amorphous InGaZnO$_{4}$ with a low mass density of 4.75 g cm⁻³, O atom (bonded to 1 In and 2 Zn at 1.87 to 1.99 Å), defect-free, quenched sample 2 by DFT-r2SCAN (remark: such values missed their lab check; a learned potential made the glass; the sign means little, as η is near 1) -> oxygen-17 quadrupolar coupling C_Q 5.74 MHz, asymmetry parameter of the nuclear quadrupole interaction 0.92